Calculated properties

PBEsol on HSE06 geometries predicts that Ga substituting for Si in zinc-blende SiC (3C polytype, charge 0, spin 1/2, about C3v symmetry, nucleus: Si with 4 C at 1.87 to 1.89 Å, 4.9 Å from the atom with the most spin, mean of 3 alike) (remark: the isotropic part lacks core polarization) has an A<sub>iso</sub>(²⁹Si) of 1.24 MHz and a ²⁹Si anisotropic HFCC A<sub>aniso</sub> (A∥ = A<sub>iso</sub> + 2A_aniso) of -1.57 MHz.
PBEsol gives the band of the antisymmetric deformation of CH3 bonded to N (the lower in wavenumber of 2 such; 2 modes per cell) at the reacting site after the step SiMe3* → SiMe2* + Me* (earlier: SiMe3(NMe2) dissociates at its bond to NMe2) on pristine Ru(0001) slab (1.0 nm² cell) (remark: not checked against measurements; the product may have lower forms) an IR intensity per cell from the dynamic dipole normal to the surface of 0.3 km/mol.
r2SCAN molecular dynamics predicts that the recoil ejection of SiBr from the surface of Si(111), with one H on each top Si atom, then modified (H replaced by Br: 7.8 per nm²) (kick along the outward normal to the group SiBr as a whole, which has 3 Si-Si bonds to the surface and whose Si lies 2.23 Å below the highest atom, 1.15 nm² cell at 0 K) (remark: not checked against measurements) has a kinetic energy left in the outward centre-of-mass motion of SiBr once free of the surface, estimated for a recoil of 16.16 eV of 6.07 eV, a kinetic energy left in the outward centre-of-mass motion of SiBr once free of the surface, estimated for a recoil of 17.07 eV of 7.39 eV and a kinetic energy left in the outward centre-of-mass motion of SiBr once free of the surface, estimated for a recoil of 21.25 eV of 13.03 eV.
RPBE//rev-vdW-DF2 gives the reaction Ti(N(CH3)2)3(Cp)* → Ti(N(CH3)2)3* + (Cp)* on Si-terminated C54-TiSi2(111) precovered with 7.7 CH3 per nm² (1.82 nm² cell) (remark: the surface itself rearranges; only an estimate, as no saddle converged; it binds differently on the clean surface) a change in apparent activation energy relative to the clean surface, both measured from the gas phase of 1.17 eV.